Calculated properties

At the GFN1-xTB (tight binding) level, BeTe (F-43m) (-1.5% strain applied along the [110] axis) shows a lowest zone-center optical phonon frequency (negative if imaginary) of 632.9 cm⁻¹. Experimentally, unstrained LiNbO3 (R3c) has an electronic permittivity of 4.5 (single crystal, at 1060 nm, square of refractive index at 1.06 um), a refractive index of 2.31 (average) and a size of the birefringence of 0.09 (single crystal, at 589 nm). At the PBEsol level, ferroelectric LiNbO3 (ε_biax = -2% in the (0001) plane) shows a lowest zone-center optical phonon frequency (negative if imaginary) of 156.9 cm⁻¹, a mean electronic dielectric constant ε_∞ of 5.475, a static refractive index n(0) averaged over directions of 2.340 and a birefringence (n_e − n_o) of -0.012. According to LDA, H2Sb2ZrO6 (P-3m1) (remark: doubtful: it relaxed to a cell whose proportions differ from the given one's by over 8%) has a lowest zone-center optical phonon frequency (negative if imaginary) of -132.0 cm⁻¹. At the r2SCAN level, BaZnTe2O7 (Ama2) (ε_biax = -3% in the (001) plane) shows a lowest zone-center optical phonon frequency (negative if imaginary) of 47.45 cm⁻¹. According to PET-OMAD-S (machine-learned potential), ordered Sr3Si0.5Ge0.5O (Imm2) (under 1.5 GPa pressure) has a lowest zone-center optical phonon frequency (negative if imaginary) of 14.58 cm⁻¹. At the r2SCAN level, Cu2SiS3 (Cmc2_1) shows a lowest zone-center optical phonon frequency (negative if imaginary) of 68.89 cm⁻¹. According to r2SCAN, ordered Cs0.5Rb0.5GeF3 (Pm) has a lowest zone-center optical phonon frequency (negative if imaginary) of 39.64 cm⁻¹. According to SevenNet-0 (machine-learned potential), AlNiP (P-6m2) has a lowest zone-center optical phonon frequency (negative if imaginary) of -55.66 cm⁻¹. At the r2SCAN level, SrCd2O3 (Cmmm) (on the lattice of SrCu2O3) shows a lowest zone-center optical phonon frequency (negative if imaginary) of -415.2 cm⁻¹. At the SG4 level, ordered Hg0.5Cd0.5Se0.75Te0.25 (Pm) (ε_biax = +1.5% in the (100) plane) shows a lowest zone-center optical phonon frequency (negative if imaginary) of 21.24 cm⁻¹. At the HSE06+D3 level, HfPtS4 (P-3m1) (ε_biax = +2% in the (0001) plane) shows a lowest zone-center optical phonon frequency (negative if imaginary) of 22.56 cm⁻¹. At the r2SCAN level, MgYSn2 (P4/mmm) shows a lowest zone-center optical phonon frequency (negative if imaginary) of 82.84 cm⁻¹. According to PBEsol, Sr4SnP (P4/mmm) has a lowest zone-center optical phonon frequency (negative if imaginary) of 51.16 cm⁻¹, a phonon-limited basal-plane resistivity at room temperature of 42.97 μΩ-cm, a phonon-limited electrical resistivity ρ_c at room temperature of 30.51 μΩ-cm, a dimensionless electron–phonon coupling λ_el-ph of 0.151 and a mean free path l_e of conduction electrons at room temperature of 10.35 nm. At the r2SCAN level, Ni6TaSb (Cmmm) (on the lattice of Ni6BiSb) shows a lowest zone-center optical phonon frequency (negative if imaginary) of 80.26 cm⁻¹. At the r2SCAN level, Sc2Te3 (C2/c) (at 6 GPa) shows a lowest zone-center optical phonon frequency (negative if imaginary) of 46.84 cm⁻¹. At the PBEsol level, TaSi2C3 (I-4m2) shows a lowest zone-center optical phonon frequency (negative if imaginary) of 146.1 cm⁻¹, a phonon-limited basal-plane resistivity at room temperature of 49.40 μΩ-cm, a phonon-limited electrical resistivity ρ_c at room temperature of 141.4 μΩ-cm, a dimensionless electron–phonon coupling λ_el-ph of 0.717 and a mean free path l_e of conduction electrons at room temperature of 3.012 nm.